Calculated properties

β-Si3N4(0001) with 6.0 NH2 and 6.0 NH per nm², band of the antisymmetric Si-N stretch of NH bonded to two Si (one mode per cell) at the reacting site after the step N-H* + SiH3(NiPr2) → N-SiH3* + HNiPr2, 1.5 nm² cell by rev-vdW-DF2 (remark: such values missed their lab check in r2SCAN+rVV10; the product may have lower forms) -> harmonic wavenumber 933 cm-1
initially bare 4H-SiC(11-20) slab + 3.7 S nm⁻², reaction S(g) → S(surface), surface unit cell of 1.07 nm² by rev-vdW-DF2//r2SCAN+rVV10 (remark: r2SCAN+rVV10 missed its lab check on metals) -> mean reaction energy (from zero up to this coverage) -4.87 eV